Q: What does LAK on r2SCAN geometries give for an O atom (bonded to 2 Ga and 1 Zn at 1.80 to 2.00 Å) in reduced-density amorphous InGaZnO4 (ρ = 5.53 g cm⁻³) (pristine structure from quench run 2) (remark: such values missed their lab check; a learned potential made the glass)?
A: The ¹⁷O QCC (C_Q) is -3.87 MHz.